DFT results

diamond cubic elemental silicon (space group Fd-3m), nitrogen–selenium defect pair (N(Si)–Se(Si)), charge 0, C3v symmetry, local vibrational mode: the only one, 2-fold degenerate by r2SCAN meta-GGA (remark: a nearby empty level may soften the modes too much) => ν_harm(¹⁵N) − ν_harm(¹⁴N) for isotopic substitution of the defect N -17.7 cm^-1